{"formula": "Ga2 Mn1 V1", "sg": "F-43m, no. 216", "xc": "r2SCAN meta-GGA", "remark": "doubtful: a missing or small moment may come from starting with too little spin, or none", "formation energy [eV per atom]": 0.09}
{"formula": "Hg2 Mg3 S2 Te3", "sg": "R3m, no. 160", "xc": "DFT (PBEsol)", "formation energy [eV per atom]": -0.63}
{"formula": "Cu3 Li5", "sg": "P4/mmm, no. 123", "xc": "HSE06 hybrid DFT", "remark": "doubtful: it includes the strain energy of another functional's geometry", "formation energy [eV per atom]": 0.01}
{"formula": "B1 In4 N1 P4", "sg": "Cm, no. 8", "xc": "HSE06 hybrid DFT", "formation energy [eV per atom]": -0.08}
{"formula": "Ge2 Pt3 Sn1 Ti3", "sg": "I-4m2, no. 119", "xc": "r2SCAN meta-GGA", "formation energy [eV per atom]": -0.95}
{"formula": "Ga3 Mg1 Sr1", "sg": "I-4m2, no. 119", "xc": "vdW-DF3-opt1", "formation energy [eV per atom]": -0.44}
{"formula": "Al1 Cu4 Mg1", "sg": "F-43m, no. 216", "xc": "r2SCAN meta-GGA", "formation energy [eV per atom]": -0.13}
{"formula": "Mo2GaC", "sg": "P-6m2", "xc": "RPA@r²SCAN", "formation energy [eV per atom]": -0.10}
{"formula": "Ba1 Se4 Tl2", "sg": "Cccm, no. 66", "xc": "rev-vdW-DF2", "formation energy [eV per atom]": -0.74}
{"formula": "Cu3In", "sg": "I4/mmm", "xc": "RPA@r²SCAN", "formation energy [eV per atom]": -0.02}
{"formula": "MgY2F8", "sg": "C2/m", "xc": "r²SCAN+D3(BJ)", "formation energy [eV per atom]": -4.30}
{"formula": "Fe7 Ga1", "sg": "I4/mmm, no. 139", "xc": "r2SCAN meta-GGA", "formation energy [eV per atom]": -0.06}